PtVMoSe6 [Cm] / rMS-RPBEl / density of states within about 0.2 eV of the Fermi energy 0.299 states/eV per atom
BaNiCu2 [R3m] / GGA-PBEsol / density of states within about 0.2 eV of the Fermi energy 0.559 states/eV per atom / average Fermi velocity 4.751 10⁵ m/s / Voigt–Reuss–Hill shear modulus 24.88 GPa / E_Hill 66.19 GPa / elastic stiffness coefficient c11 150.3 GPa / elastic stiffness coefficient c12 56.44 GPa